Computed values

With r2SCAN+rVV10, we obtain for ZnGaAlTe₃Se [P1, triclinic] (remark: without LO-TO splitting) a highest optical phonon frequency at Γ of 342 1/cm.
With r2SCAN meta-GGA, we obtain for Rb₂Al₂Si₃O₁₀ [Fdd2, orthorhombic] a one-dimensional rms displacement of Rb atoms at 298 K of 0.177 Å, a one-dimensional rms displacement of Al atoms at 298 K of 0.088 Å, a one-dimensional rms displacement of Si atoms at 298 K of 0.087 Å and a one-dimensional rms displacement of O atoms at 298 K of 0.118 Å.
With r2SCAN meta-GGA, we obtain for Sr3AlO4F [I4/mcm] an ωLO,max of 824 1/cm.
Calculations on MnH2CPO6 [C2/m] with r2SCAN+U and HSE06 yield an electronic contribution to the dielectric constant of 2.57, an ε0 − ε∞ of 3.52, a refractive index of 1.60, a n_max − n_min of 0.099, a below-gap reflectance of 0.054 and an electronic polarizability of 9.50 Å³ per formula unit.
With r2SCAN + spin-orbit coupling, we obtain for electrons in δ-Y2S3 [P21/m] a Seebeck coefficient (1e+18 cm⁻³ doping, 900 K) of -620 uV/K, a Seebeck coefficient (1e+19 cm⁻³ doping, 900 K) of -422 uV/K, a Seebeck coefficient (1e+20 cm⁻³ doping, 900 K) of -232 uV/K and a Seebeck coefficient (1e+21 cm⁻³ doping, 900 K) of -77 uV/K.
With r2SCAN meta-GGA, we obtain for SbP3O9 [Cc] (remark: signs depend on the cell's orientation) a piezoelectric constant d11 of -0.8 pC/N, a piezoelectric constant d12 of 12.1 pC/N, a piezoelectric constant d13 of 2.6 pC/N, a piezoelectric constant d15 of -16.5 pC/N, a piezoelectric constant d24 of 2.9 pC/N and a piezoelectric constant d26 of 3.0 pC/N.
With r2SCAN+U, we obtain for Ca₂Co₃O₈ [P1̄, triclinic] (at 300 kelvin) a phonon frequency at 50% of cumulative κ_lat (grain size 100 nm) of 116 1/cm and a phonon frequency at 90% of cumulative κ_lat (grain size 100 nm) of 269 1/cm.
With r2SCAN meta-GGA, we obtain for MoRu7 [P-6m2] an axial thermal expansivity (1/a)(da/dT) at room temperature of 5.0 ppm/K, a thermal expansion coefficient along the b axis at room temperature of 5.0 ppm/K and a c-axis CTE at room temperature of 8.7 ppm/K.
With r2SCAN meta-GGA, we obtain for BaAg₂SnS₄ [I222, orthorhombic] a k²_max (thickness-shear mode) of 0.3 %, a maximum e31,f of 0.11 C m⁻² and a highest piezoelectric harvester figure of merit of 0.1 GPa.
Calculations on spinel MnIn₂O₄ with r2SCAN+U yield a heat of formation of -1.95 eV atom⁻¹.
With r2SCAN + spin-orbit coupling, we obtain for conduction electrons in Ag₂Mo₃Te₃O₁₆ [C2, monoclinic] a Seebeck coefficient (1e+18 cm⁻³ doping, 600 K) of -690 uV/K, a Seebeck coefficient (1e+19 cm⁻³ doping, 600 K) of -492 uV/K, a Seebeck coefficient (1e+20 cm⁻³ doping, 600 K) of -295 uV/K and a Seebeck coefficient (1e+21 cm⁻³ doping, 600 K) of -110 uV/K.
With HSE06 + spin-orbit coupling, we obtain for electrons in La3Ge3Cl2 [C2/m] a Seebeck coefficient (1e+18 cm⁻³ doping, 300 K) of -8 uV/K, a Seebeck coefficient (1e+19 cm⁻³ doping, 300 K) of -8 uV/K, a Seebeck coefficient (1e+20 cm⁻³ doping, 300 K) of -8 uV/K and a Seebeck coefficient (1e+21 cm⁻³ doping, 300 K) of -3 uV/K.
Calculations on LaCrSeO₆ [P3̄1c, trigonal] with r2SCAN+U yield a highest lattice vibrational frequency of 734 1/cm, an average phonon frequency ⟨ω⟩ of 394 1/cm, a Debye temperature from the mean phonon frequency of 757 K, a widest gap in the phonon density of states of 38 1/cm, a vibrational zero-point energy of 73.4 meV atom⁻¹ and a specific heat at constant volume at 298 K of 0.445 J/(g K).
With r2SCAN meta-GGA, we obtain for monoclinic Ba₂MgSi₂O₇ an average on-site harmonic force constant for barium of 99 N/m, an average on-site harmonic force constant for magnesium of 222 N/m, an average on-site harmonic force constant for silicon of 741 N/m and an average on-site harmonic force constant for oxygen of 283 N/m.
Calculations on ZrTe₄ [P4/mcc, tetragonal] with r2SCAN+rVV10 yield a volume of 31.5 A^3/atom.
Calculations on K₄CdP₂ [R3̄m, rhombohedral] with r2SCAN+rVV10 yield a highest lattice vibrational frequency of 380 1/cm, a highest Γ-point LO phonon wavenumber of 380 1/cm, an average phonon frequency ⟨ω⟩ of 127 1/cm, a Debye temperature from the mean phonon frequency of 243 K, a widest gap in the phonon density of states of 116 1/cm and a vibrational zero-point energy of 23.5 meV atom⁻¹.
Calculations on Ba2CdBr6 [P21/c] with r2SCAN+rVV10 yield a one-dimensional rms displacement of Ba atoms at 0 K of 0.045 Å, a one-dimensional rms displacement of Cd atoms at 0 K of 0.047 Å and a one-dimensional rms displacement of Br atoms at 0 K of 0.052 Å.
With r2SCAN meta-GGA, we obtain for Y₂TeO₆ [P2₁2₁2₁, orthorhombic] a percent change in lattice parameter a per 1% change in volume of 0.27, a percent change in lattice parameter b per 1% change in volume of 0.36 and a percentage change in lattice constant c for a volume change of 1% of 0.38.
Calculations on electrons in Ba5Sb3F [I4/mcm] with r2SCAN + spin-orbit coupling (remark: The undoped crystal's own electrons and holes change the coefficient by 10 μV/K or more up to 10¹⁸ per cm³ at 900 K, and the second set's often at heavier doping and lower temperature too. Those values hang on the gap, and on giving electrons and holes the same relaxation time. r2SCAN usually makes a gap too narrow. HSE06 gives these bands a gap of 0.95 eV) yield a Seebeck coefficient (1e+18 cm⁻³ doping, 900 K) of -353 uV/K, a Seebeck coefficient (1e+19 cm⁻³ doping, 900 K) of -449 uV/K, a Seebeck coefficient (1e+20 cm⁻³ doping, 900 K) of -266 uV/K and a Seebeck coefficient (1e+21 cm⁻³ doping, 900 K) of -92 uV/K.
Calculations on La2MgPdO6 [P21/c] with r2SCAN meta-GGA yield a u_rms(Pd) along a at 298 K of 0.053 Å, a root-mean-square displacement of palladium atoms along b at 298 K of 0.052 Å, a √⟨u_c²⟩ of Pd at 298 K of 0.053 Å, a u_rms(O) along a at 298 K of 0.082 Å, a root-mean-square displacement of oxygen atoms along b at 298 K of 0.086 Å and a √⟨u_c²⟩ of O at 298 K of 0.083 Å.
With r2SCAN meta-GGA, we obtain for Nb₁₂WO₃₃ [C2, monoclinic] a niobium phonon band centre of 252 1/cm, a tungsten phonon band centre of 200 1/cm and an oxygen phonon band centre of 420 1/cm.
With r2SCAN+U and HSE06, we obtain for MnHfTiO6 [P42nm] a maximum longitudinal piezoelectric coefficient e33* of 0.22 C m⁻², a largest longitudinal piezoelectric charge coefficient of 0.5 pC/N, a largest shear piezoelectric modulus d of 0.8 pC/N, an absolute value of the hydrostatic piezoelectric charge coefficient of 0.4 pC/N, a piezoelectric voltage constant g33 maximized over crystal orientation of 1.4 mV m/N and a highest electromechanical coupling constant K² (thickness mode) of 0.0 %.
With HSE06 + spin-orbit coupling, we obtain for conduction electrons in Mg₂Al₂Te₂S₃ [P3̄m1, trigonal] a Seebeck coefficient (1e+18 cm⁻³ doping, 900 K) of -659 uV/K, a Seebeck coefficient (1e+19 cm⁻³ doping, 900 K) of -461 uV/K, a Seebeck coefficient (1e+20 cm⁻³ doping, 900 K) of -267 uV/K and a Seebeck coefficient (1e+21 cm⁻³ doping, 900 K) of -105 uV/K.
With r2SCAN meta-GGA, we obtain for Ga3AsTe2Se [Cm] a powder d_eff of 82.5 pm/V, a maximum SHG coefficient d for parallel pump and harmonic polarizations of 124 pm/V and a Miller's delta of 0.134 pm/V.